DFT results

gas-phase dissociative ionization e⁻ + ZrCl2(OEt) → ZrCl(OEt)⁺ + Cl + 2 e⁻ by B2GP-PLYP-D3(BJ)//ωB97X-D3(BJ) (remark: not checked against measurements) => thermodynamic threshold energy at 0 K 11.74 eV
O⁻ + WCl4⁺ ion-pair channel of gas-phase WOCl4 under electron impact by PBE0-D3(BJ)//ωB97X-D3(BJ) (remark: not checked against measurements) => thermodynamic threshold energy at 0 K 12.65 eV
F-loss channel forming Ta(OH)⁻ in DEA to gaseous TaF(OH) by ωB97M-V//ωB97X-D3(BJ) (remark: not checked against measurements; a ground state's spin is unsure) => thermodynamic threshold energy at 0 K 6.10 eV
dissociative ionization of gas-phase GeFBr3 by electron impact to give GeBr3⁺ + F + 2e⁻ by B2GP-PLYP-D3(BJ)//ωB97X-D3(BJ) (remark: not checked against measurements) => thermodynamic threshold energy at 0 K 12.99 eV
process OsO3F(g) + e⁻ → OsO3(g) + F⁺(g) + 2e⁻ by ωB97M-V//ωB97X-D3(BJ) (remark: not checked against measurements) => thermodynamic threshold energy at 0 K 20.01 eV
gas-phase dissociative ionization e⁻ + SnMe3I → SnMe3 + I⁺ + 2 e⁻ by B2GP-PLYP-D3(BJ)//ωB97X-D3(BJ) (remark: not checked against measurements) => thermodynamic threshold energy at 0 K 13.38 eV
ionizing electron–MoO2Cl(NH2) collision in the gas phase that yields the MoO2Cl cation, a neutral NH2 fragment and 2 free electrons by PBE0-D3(BJ)//ωB97X-D3(BJ) (remark: not checked against measurements) => thermodynamic threshold energy at 0 K 13.24 eV
gas-phase ion-pair formation e⁻ + ZrCpCl → ZrCl⁺ + Cp⁻ + e⁻ by B2GP-PLYP-D3(BJ)//ωB97X-D3(BJ) (remark: not checked against measurements) => thermodynamic threshold energy at 0 K 9.84 eV
process WF2Cl4(g) + e⁻ → WFCl4(g) + F⁺(g) + 2e⁻ by ωB97M-V//ωB97X-D3(BJ) (remark: not checked against measurements) => thermodynamic threshold energy at 0 K 21.18 eV
dissociative attachment (e + RuH → Ru + H⁻, gas phase) by PBE0-D3(BJ)//ωB97X-D3(BJ) (remark: not checked against measurements; an atom's spin-orbit lowering may be too small) => thermodynamic threshold energy at 0 K 1.98 eV
the gas-phase ion-pair formation e⁻ + IrCp(CO) → IrCp⁻ + CO⁺ + e⁻ by r2SCAN-D4//ωB97X-D3(BJ) (remark: not checked against measurements; a ground state's spin is unsure) => thermodynamic threshold energy at 0 K 15.94 eV
gas-phase dissociative electron attachment e⁻ + ZnMe(NEt2) → Zn(NEt2)⁻ + CH3 by ωB97M-V//ωB97X-D3(BJ) (remark: not checked against measurements) => thermodynamic threshold energy at 0 K 1.97 eV
gas-phase ion-pair formation e⁻ + SiHMeCl → SiHCl⁻ + CH3⁺ + e⁻ by CCSD(T)//ωB97X-D3(BJ) (remark: not checked against measurements) => thermodynamic threshold energy at 0 K 11.09 eV
the gas-phase dissociative electron attachment e⁻ + SiHClI → SiHCl + I⁻ by CCSD(T)//ωB97X-D3(BJ) (remark: not checked against measurements) => thermodynamic threshold energy at 0 K -1.13 eV
the gas-phase ion-pair formation e⁻ + CoCl2(OH) → CoCl2⁺ + OH⁻ + e⁻ by ωB97M-V//ωB97X-D3(BJ) (remark: not checked against measurements) => thermodynamic threshold energy at 0 K 10.84 eV
F-loss channel forming SnCl⁻ in DEA to gaseous SnFCl by r2SCAN-D4//ωB97X-D3(BJ) (remark: not checked against measurements) => thermodynamic threshold energy at 0 K 3.67 eV
the gas-phase dissociative ionization e⁻ + InHI2 → InHI + I⁺ + 2 e⁻ by PBE0-D3(BJ)//ωB97X-D3(BJ) (remark: not checked against measurements) => thermodynamic threshold energy at 0 K 13.15 eV
the gas-phase dissociative electron attachment e⁻ + CF2=CFCH=CH2 → CF2CFCHCH⁻ + H, parent molecule: 1,1,2-trifluoro-1,3-butadiene by ωB97M-V//ωB97X-D3(BJ) (remark: not checked against measurements) => thermodynamic threshold energy at 0 K 3.34 eV
the gas-phase dissociative ionization e⁻ + Si(OMe)3(OPh) → Si(OMe)3 + OPh⁺ + 2 e⁻ by r2SCAN-D4//ωB97X-D3(BJ) (remark: not checked against measurements) => thermodynamic threshold energy at 0 K 13.02 eV
dissociative electron capture by gaseous BiOF to give BiO + F⁻ by CCSD(T)//ωB97X-D3(BJ) (remark: not checked against measurements) => thermodynamic threshold energy at 0 K 0.60 eV
the gas-phase dissociative electron attachment e⁻ + SnMe2(tBu) → SnMe2⁻ + tBu by r2SCAN-D4//ωB97X-D3(BJ) (remark: not checked against measurements) => thermodynamic threshold energy at 0 K 0.28 eV
the gas-phase dissociative ionization e⁻ + ZrCl2Br → ZrClBr + Cl⁺ + 2 e⁻ by PBE0-D3(BJ)//ωB97X-D3(BJ) (remark: not checked against measurements) => thermodynamic threshold energy at 0 K 18.18 eV
gas-phase dissociative electron attachment e⁻ + InH2(OEt) → InH(OEt) + H⁻ by ωB97M-V//ωB97X-D3(BJ) (remark: not checked against measurements) => thermodynamic threshold energy at 0 K 2.22 eV
dissociative ionization of gas-phase RuCl3 by electron impact to give RuCl2⁺ + Cl + 2e⁻ by r2SCAN-D4//ωB97X-D3(BJ) (remark: not checked against measurements) => thermodynamic threshold energy at 0 K 12.22 eV
gas-phase ion-pair formation e⁻ + GeMe3(vinyl) → GeMe3⁺ + C2H3⁻ + e⁻ by PBE0-D3(BJ)//ωB97X-D3(BJ) (remark: not checked against measurements) => thermodynamic threshold energy at 0 K 9.41 eV
the gas-phase dissociative electron attachment e⁻ + IrCl(OH) → Ir(OH) + Cl⁻ by CCSD(T)//ωB97X-D3(BJ) (remark: not checked against measurements) => thermodynamic threshold energy at 0 K 0.44 eV
electron-impact fragmentation of Ge(SiCl3)Cl3 gas into the anion GeCl3⁻ and the cation SiCl3⁺ by PBE0-D3(BJ)//ωB97X-D3(BJ) (remark: not checked against measurements) => thermodynamic threshold energy at 0 K 7.04 eV
gas-phase ion-pair formation e⁻ + W(SiMe3)F5 → WF5⁻ + SiMe3⁺ + e⁻ by ωB97M-V//ωB97X-D3(BJ) (remark: not checked against measurements) => thermodynamic threshold energy at 0 K 5.67 eV
Au–O bond scission on electron attachment to gas-phase AuO giving Au⁻ and neutral O by r2SCAN-D4//ωB97X-D3(BJ) (remark: not checked against measurements; includes a large, rough spin-orbit shift) => thermodynamic threshold energy at 0 K 0.39 eV
gas-phase dissociative electron attachment e⁻ + Fe(CO)3(NCMe) → Fe(CO)2(NCMe)⁻ + CO, NCMe: acetonitrile by B2GP-PLYP-D3(BJ)//ωB97X-D3(BJ) (remark: not checked against measurements; the double hybrid and the other functionals disagree; spin-contaminated) => thermodynamic threshold energy at 0 K 1.28 eV
gas-phase dissociative ionization e⁻ + SiF3(OMe) → SiF2(OMe)⁺ + F + 2 e⁻ by r2SCAN-D4//ωB97X-D3(BJ) (remark: not checked against measurements) => thermodynamic threshold energy at 0 K 14.86 eV
gas-phase dissociative ionization e⁻ + CoCp(CO)(PH3) → CoCp(PH3)⁺ + CO + 2 e⁻ by ωB97M-V//ωB97X-D3(BJ) (remark: not checked against measurements; the double hybrid and the other functionals disagree) => thermodynamic threshold energy at 0 K 7.34 eV